At the HSE06 level, Sn3GeSi in R3m, no. 160 ([1-100]–[0001] shear strain: +5.4%) shows an energy relative to the unstrained structure of 8.454 meV per atom and a shearing stress (τ) of 1.729 GPa.
According to PBEsol, CsAcSeTe in R3m (-2.4% uniaxial strain along [0001], other dimensions held) has an energy relative to the unstrained structure of 3.382 meV per atom and a σ (uniaxial, tension positive) of -1.126 GPa.
At the PBEsol level, SrBa4O5 in I4/m, no. 87 ([110]–[001] shear strain: +2.25%) shows an energy relative to the unstrained structure of 1.150 meV per atom and a shearing stress (τ) of 0.824 GPa.
At the r2SCAN+rVV10 level, AlInSb2 in P3m1, no. 156 (-2.25% isotropic strain within the (0001) plane) shows an energy relative to the unstrained structure of 11.90 meV per atom and a mean in-plane stress (negative in compression) of -2.713 GPa.
According to LDA, InAl4P3As2 in Imm2 (-3.6% biaxial strain in the (001) plane) has an energy relative to the unstrained structure of 22.39 meV per atom and a mean in-plane stress (negative in compression) of -4.752 GPa.
At the PET-MAD-S 1.6 (machine-learned potential) level, epsilon-FeSi-type NiSi (under uniaxial strain of -1.2% in the [001] direction) shows an energy relative to the unstrained structure of 0.197 meV per atom and a σ (uniaxial, tension positive) of -0.045 GPa.
According to PET-OMAD-S (machine-learned potential), Au2Pt3 in P-3m1, no. 164 (+1% isotropic strain within the (11-20) plane) has an energy relative to the unstrained structure of 2.840 meV per atom and a mean in-plane stress (negative in compression) of 2.970 GPa.
According to LDA, GeSi7 in P-4m2, no. 115 (+1.5% isotropic strain within the (001) plane) has an energy relative to the unstrained structure of 4.601 meV per atom and a mean in-plane stress (negative in compression) of 2.422 GPa.